Calculated properties

Calculations on a Si dangling bond (backed by three C) with added O near the interface of nitrided SiO2 on the polar faces of 4H-SiC (0.7 Å into the 4H-SiC from interface 1, the Si face, (0001), of 4H-SiC against nitrided SiO2) with TASK (remark: one site in one model; shallow levels aren't counted; a lower structure may be missing; the passivant also bonds to other atoms) yield a stable charge state across the 4H-SiC band gap of -1 e.